formula, symmetry, system, method, remark, result
amorphous SiO2 with one added Ir atom, -, midgap Fermi level, PBEsol on r²SCAN geometries, not checked against measurements; a learned potential made the glass, minimum-energy charge state q 0.00 e
Al5Mo, R-3c, relaxed using the r2SCAN functional, r2SCAN, -, areal ballistic conductance for transport normal to the (0001) plane 0.378 ×10¹⁵ S/m²; areal ballistic conductance for transport normal to the (10-10) plane 0.347 ×10¹⁵ S/m²; areal ballistic conductance for transport normal to the (11-20) plane 0.342 ×10¹⁵ S/m²; areal ballistic conductance for transport normal to the (10-11) plane 0.348 ×10¹⁵ S/m²
non-crystalline InGaZnO4, -, "O atom (bonded to 1 In, 1 Ga and 1 Zn; 3.69 Å from the defect) at interstitial H (charge +1; as a hydroxyl; nearest metals Zn at 2.3 Å, Zn at 2.4 Å, Zn at 2.5 Å, In at 2.5 Å and In at 2.7 Å)", LAK on r²SCAN geometries, such values missed their lab check; a learned potential made the glass, ¹⁷O C_Q 4.15 MHz
"amorphous HfO2 with 6.7 OH per nm², carrying the product of O-H* + RuO4 → O-RuO3(OH)*", -, "reaction RuO3(OH)* + H2 → RuHO2(OH)2*, 1.19 nm² periodic slab model", rev-vdW-DF2//r²SCAN+rVV10, not checked against measurements; one patch of a glass that a learned potential made; other bonds change too, "reaction energy to the adsorbed products, relative to the separated reactants -0.21 eV"
the sublimation 1/2 Zr2(thd)2(OiPr)6(s) → ZrC20H40O5(g), -, "molecular crystal, space group P-1, 1 formula unit per primitive cell, an ordered model of a disordered crystal", PBE0-D4//rev-vdW-DF2, the same calculation in rev-vdW-DF2 missed its lab check on differences between like compounds, electronic energy change on sublimation (no vibrational terms) 163.4 kJ mol⁻¹; subl. enthalpy (298 K) 159.2 kJ mol⁻¹
the reaction Ni(Me-amd)* + O* → Ni* + CH3NC(CH3)(O)NCH3* on Ni(111), -, "Me-amd: N,N'-dimethylacetamidinate", harmonic transition-state theory on optB88-vdW//rev-vdW-DF2, the same calculation in rev-vdW-DF2 missed its lab check on barriers, "log10 of the forward rate coefficient in s⁻¹ per surface site at 200 °C, for unit coverages of the reactants -8.7; log10 of the forward rate coefficient in s⁻¹ per surface site at 300 °C, for unit coverages of the reactants -5.0; log10 of the forward rate coefficient in s⁻¹ per surface site at 400 °C, for unit coverages of the reactants -2.4; log10 of the reverse reaction rate per site in s⁻¹ at unit coverages and 300 °C 9.2"
OH-terminated amorphous Al2O3 (7.2 OH nm⁻²), -, "reaction O-H* + MoCl5 → O-MoCl4* + HCl at a full inhibitor layer of pivalic acid (bound by tBuCOOH + OH* → C5H9O2* + H2O; 3.6 per nm²), less one molecule per cell,, 1.11 nm² periodic slab model", r²SCAN+rVV10, "not checked against measurements; from a constrained structure, not a true saddle; one patch of a glass that a learned potential made; the slab has a lower form; the true top may be higher", "transition-state level, with the zero of energy at the separated reactants 0.26 eV; ΔE‡ (from the adsorbed state) 1.04 eV; shift of the transition-state energy by the inhibitor, inhibited less uninhibited surface, each at its best site 1.57 eV"
"H-capped Si(111) surface, one H per top-layer Si atom", -, "reaction Si-H* + MoO2Cl2 → Si-MoO2Cl* + HCl (ligand exchange on a hydrogen-ended surface), 1.15 nm² simulation cell", HSE06-D3(BJ)//r²SCAN+rVV10 with a ωB97M-V cluster correction, not checked against measurements, "adsorption energy before reaction (negative if bound) -0.44 eV; reaction energy from separated reactants to separated products 0.39 eV; energy of the adsorbed products relative to the separated reactants, before desorption 0.17 eV; desorption energy of the gaseous product 0.22 eV"
TiN, Fm-3m, He migration by the interstitial mechanism, PBEsol + harmonic transition-state theory on rescaled r²SCAN geometries and vibrations, "not checked against measurements; most of the impurity would be trapped at vacancies, so a measured diffusivity would be lower", log₁₀ D (D in m²/s) at 100 °C -17.1; log₁₀ D (D in m²/s) at 400 °C -12.2; log₁₀ D (D in m²/s) at 800 °C -10.0; activation energy for diffusion from the Arrhenius slope at 400 °C 0.81 eV; log₁₀[D₀/(m² s⁻¹)] at 400 °C -6.1
gaseous IrOCl4, -, name: tetrachlorooxoiridium, ωB97X-D3(BJ), -, lowest Hirshfeld spin population on a single Cl atom -0.03; maximum Hirshfeld spin population on a single Cl atom 0.07
gas-phase reaction RhH(PF3)4 → RhH(PF3)3 + PF3, -, -, r²SCAN-D4//PBE0-D3(BJ), not checked against measurements, enthalpy change for the reaction at 298 K 142.4 kJ mol⁻¹
"ZrO2:Sb (Pca2₁, 6.25% cation-site substitution, 1.56% of O sites vacant for charge balance)", -, "zero external stress, random alloy modelled by one Zr30Sb2O63 SQS", PBEsol, not checked against measurements, VRH bulk modulus 191 GPa; G_VRH 95 GPa
amorphous indium gallium zinc oxide with an atomic ratio of In:Ga:Zn = 1:3:6, -, "O atom (neighbours Zn at 1.91 Å (which has 3 O), Zn at 1.93 Å (4 O), Zn at 2.00 Å (4 O), Zn at 2.01 Å (3 O); 3.84 Å from the defect) at an O vacancy holding one H (charge 0; as H on metal; the missing O was bonded to 1 Ga and 3 Zn; nearest metals Zn at 1.8 Å, Ga at 1.9 Å, Zn at 2.2 Å, Zn at 2.7 Å and Zn at 3.5 Å)", HSE06 on r²SCAN geometries, a learned potential made the glass; it may ionize in a larger cell; this form is never the stable one in HSE06, atomic s spin population ρs in the PAW sphere 0.011 electrons; p contribution to the atom's net spin in its projector augmented-wave (PAW) sphere 0.060 electrons
bare Co(0001), -, "reaction Ru(EtCp)2 → Ru(EtCp)* + EtCp* (Ru(EtCp)2 = bis(ethylcyclopentadienyl)ruthenium) at a full inhibitor layer of aniline (bound by aniline → C6H6N* + ½ H2; 2.0 per nm²), 1.47 nm² cell", rev-vdW-DF2//r²SCAN+rVV10, "not checked against measurements; from a constrained structure, not a true saddle; the inhibitors move aside, over an unknown barrier", "transition-state level, with the zero of energy at the separated reactants 1.17 eV; ΔE‡ (from the adsorbed state) 2.17 eV; shift of the transition-state energy by the inhibitor, inhibited less uninhibited surface, each at its best site 1.56 eV"
gas-phase reaction W(NtBu)2(OtBu)2 → W(NtBu)2(OtBu) + OtBu, -, -, a collision-limit estimate on ωB97M-V//PBE0-D3(BJ), not checked against measurements, log₁₀ of the upper-bound high-pressure-limit rate coefficient in s⁻¹ at 200 °C -25.6; log₁₀ of the upper-bound high-pressure-limit rate coefficient in s⁻¹ at 300 °C -17.3; log₁₀ of the upper-bound high-pressure-limit rate coefficient in s⁻¹ at 400 °C -11.5
interstitial B at the coincidence interface of Al3Sc(111) with N-terminated WC-type TaN(0001), -, "one solute atom per 0.87 nm², matched at 1:4 surface cells, rotated by 0°, TaN strained by -1.6% and -1.6%", RPBE, "not checked against measurements; an idealized interface, with no sites tried inside the TaN", "E_seg,min (bulk interstitial reference in Al3Sc, negative = bound) 0.21 eV"